- Be₃Cd₂Zn₂Se₇ (space group R3m): PET-OMAD-S (machine-learned potential) lowest zone-center optical phonon frequency (negative if imaginary) 26.41 cm⁻¹, direction-averaged lattice contribution to the thermal conductivity at 300 K 7.304 W m⁻¹ K⁻¹, phonon thermal conductivity κph in the plane normal to c at 300 K 8.467 W m⁻¹ K⁻¹, lattice thermal conductivity κL along c at 300 K 4.978 W m⁻¹ K⁻¹, mean κ_lat of the monoisotopic crystal at T = 300 K 7.717 W m⁻¹ K⁻¹
- LiMn₃S₄F₂ (space group P3̄m1), +1% strain applied along the [112̄0] axis: PBEsol+DMFT max. long-lived d moment (PM state) 4.640 μB, largest instantaneous d-shell magnetic moment 4.678 μB
- Ag₆TeS₆ (space group R3̄m): r2SCAN meta-GGA ΔEf -0.04 eV atom⁻¹
- V₄Co₄SiGe₃ (space group P4̄3m), P = 4 GPa: r2SCAN meta-GGA (remark: without LO-TO splitting) ω_max(Γ) 398 cm⁻¹
- SiGe (space group P-4m2), +3% uniaxial strain along [100], other dimensions held: HSE06 hybrid DFT theoretical band gap 0.82 eV; vs experiment: Si0.5Ge0.5 (alloy, amorphous): optical gap = 1.43 eV (film, hydrogenated a-Si,Ge:H, about 50 at.% Ge, magnetron sputtered, Tauc plot)
- ZnGeSb (space group P3̄m1): PET-OMAD-S (machine-learned potential) ΔEf 0.12 eV atom⁻¹
- Y₂HfZn₃ (space group C2/m): DFT (PBEsol) average DOS within approximately ±0.4 eV of the Fermi level 0.896 states/eV per atom, highest Γ-point phonon frequency of the simulation cell 190.4 cm⁻¹
- K₂AuH (space group R3̄m): DFT (PBEsol) ΔEf -0.10 eV atom⁻¹